1. Cu₂ZnGeSeS₃ (Cm): r2SCAN computed E_gap 0.6 eV
2. NdCrB4 (Pbam): HSE06 (remark: 4f levels left out) computed E_gap 0.0 eV
3. chalcopyrite BeSnAs₂: DD-RSH-CAM with spin-orbit coupling computed E_gap 1.2 eV
4. seligmannite PbCuAsS₃: DD-r2SCANH with spin-orbit coupling computed E_gap 1.3 eV [measured: band gap = 1.33 eV (295 K)]